Simulation summary

At the r2SCAN molecular dynamics level, one impact of a neutral 15 eV Ar atom on (100) surface of silicon, initially bare with p(2×2) buckled dimers, after addition of 13.5 fluorine atoms per square nanometer (incident along the surface normal, on a trajectory passing 0.72 Å from the F atom 1.0 Å above the top and 1.81 Å from the Si atom 0.2 Å below the top, substrate at 0 K) (remark: one trajectory, not a mean) shows a kinetic energy of all atoms neither sputtered nor reflected at the end of the run (320 fs) of 4.47 eV, a change in potential energy ΔU at the end of the trajectory, t = 320 fs of 6.25 eV and a cumulative energy removed by heat-bath damping at the end of the run (t = 320 fs) of 3.52 eV.
At the optB86b-vdW on r2SCAN geometries level, Bi impurity in WSi2 (I4/mmm) (rich limits from the elemental reference phases or the onset of spontaneous vacancy formation, neglecting secondary compound phases) (remark: the same calculation in r2SCAN missed its lab check; may not be converged with the cell's size; this route is in doubt) shows a W-rich equilibrium activation enthalpy of diffusion via V_Si, with its most stable site as the zero of energy of 1.33 eV and a Q (V_Si mechanism, equilibrium, Si-rich, from the most stable site) of 1.79 eV.
At the PBE0-D3(BJ)/SMD//B3LYP-D4 level, the aqueous cleavage of the W-O bond of WO2(OH)-OWO2OH (a cluster model of WO3) by HF (4 further explicit waters, etchant at 1 mol/L, a path on which the metal first binds the new group) (remark: this method missed its lab check; includes the metal's uptake of water; the metal may hold too few waters; forms with a further bridge, which can be much lower, were left out) shows a ΔGRC relative to isolated reactants (T = 25 °C) of -19.8 kJ mol⁻¹, a free energy of activation from the separated reactants to the first transition state at 25 °C (W–F bond formation with 2 hydrogen transfers) of -1.9 kJ mol⁻¹, a G(intermediate) − G(separated reactants) at 25 °C (bond intact, new non-aqua ligand on the metal) of -48.2 kJ mol⁻¹, a free energy of the second transition state (W–O bond breaking) relative to the isolated reactants at 25 °C of 2.3 kJ mol⁻¹ and a free energy of the product complex with respect to the isolated reactants at 25 °C of -22.1 kJ mol⁻¹.
At the rev-vdW-DF2 on r2SCAN+rVV10 geometries level, one Ne atom in GeS2 in non-crystalline form (most stable location in one simulation box, center-to-nearest-atom distance in undisturbed glass: 3.22 Å, shortest contact: Ne···S 3.23 Å) (remark: not checked against measurements; a learned potential made the glass; a lower site may be missing) shows a solution energy (relative to the free gas, negative if bound) of -0.09 eV.
According to hybrid DFT (HSE06), a C vacancy near the SiO2/4H-SiC(1-100) interface (in 4H-SiC, 1.2 Å from interface 2, site coordinated by 4 Si) (remark: one site in one model; not converged with the cell's size; this method missed its lab check; includes rebonding) has a mass-weighted structural difference between the equilibrium geometries in charge states +2 and 0 of 12.4 amu^½ Å.
According to RPBE on r2SCAN+rVV10 geometries, a metal-ferroelectric-metal stack of (001)-oriented Pca2_1 Hf0.5Zr0.5O2 and Si-terminated CoSi2(001) at zero bias (8 cation planes thick, ordered alloy, fluorite-type CoSi2 strained to fit the film, abrupt single-domain model, polarization counted from cubic fluorite, with 1/2 O added and 1/2 H added for each outermost cation at its top interface, polarized away from the top interface) (remark: not checked against measurements; the electrode is strained by up to 5.1%; an electrode reconstructed) has an out-of-plane E-field in the film (negative if depolarizing) of -4.1 MV/cm.
At the hybrid DFT (HSE06) level, a Mg–Zr defect pair (Mg_Hf–Zr_Hf) in m-HfO2 (charge -1, spin 1/2, about C1 symmetry, nucleus: Hf with 7 O at 2.03 to 2.21 Å, 2.16 Å from the atom with the most spin) (remark: this charge is never the stable one) shows a Voronoi atomic spin population ρ of -0.012 electrons, a local s-channel spin population (PAW-sphere projection) of -0.001 electrons, an atomic p spin population ρp (PAW sphere) of -0.001 electrons and an integrated d spin density inside the atomic PAW sphere of -0.012 electrons.
At the DFT (r2SCAN) level, a Ge dangling bond bonded to two Si atoms and one Ge atom near the interface between SiO2 and fully relaxed Si0.5Ge0.5(001) (0.9 Å into the Si0.5Ge0.5 from interface 1, total charge -1, reaction: Ge-H + H in a bond of the channel → bare Ge + H2) (remark: one path at one site in one model; the bonds that change differ from those named; the same calculation in HSE06 missed its lab check) shows a forward activation energy of 0.41 eV, an Ea,rev of 0.26 eV and a ΔE = E_final − E_initial of 0.15 eV.
At the rev-vdW-DF2 level, an ordered monolayer of the carboxylic acid C5H10O2 (R-COOH → RCOO* + ½ H2, R = butyl) on bare Ir(111) (3.93 molecules per nm², 1 per cell) (remark: this kind of calculation missed its lab check) shows a film thickness from the topmost atom of the uncoated substrate to the topmost atom of the monolayer, ignoring hydrogen of 6.3 Å.
According to r2SCAN+rVV10//rev-vdW-DF2, MoI4 adsorbed on Mo(110) with an O precoverage of 10.7 nm⁻² (surface cell area 1.12 nm²) (remark: the same calculation in rev-vdW-DF2 missed its lab check on clean surfaces; the layer rearranges into a higher form than its reference, and a lower one may exist; it may split as it lands; the layer has a lower arrangement that the search missed) has a ΔE_ads (negative for stable adsorption) of -3.58 eV.
At the hybrid DFT (HSE06) level, an Al–Al defect pair (Al_Hf–Al_Hf) in HfZrO4 (Pc) (polar orthorhombic phase, Hf and Zr in alternate (001) planes, charge -1, spin 1/2, about C1 symmetry, nucleus: Zr with 7 O at 2.03 to 2.33 Å, 2.22 Å from the atom with the most spin) (remark: this charge is never the stable one) shows a quadrupole interaction constant eQV_zz/h for zirconium-91 of -34.9 MHz, a quadrupolar asymmetry parameter ηQ of 0.84, a Voronoi atomic spin population ρ of -0.008 electrons, a local s-channel spin population (PAW-sphere projection) of -0.002 electrons and an integrated d spin density inside the atomic PAW sphere of -0.006 electrons.
According to DFT-PBEsol, the band of the symmetric C-H stretch of CH3 bonded to C (mixed with the symmetric C-H stretch of CH2 bonded to two C; one mode per cell) at the reacting site before the step O-H* + O-Si(nPr)Cl2* → (O)2Si(nPr)Cl* + HCl (earlier: Si(nPr)Cl3 binds at O-H and loses Cl as HCl) on SiO2 (amorphous, surface OH: 4.1 nm⁻²) (cell area 1.5 nm²) (remark: one small patch, and a learned potential made the glass) has a ⟨d⟩ of the stretching bonds of 1.103 Å.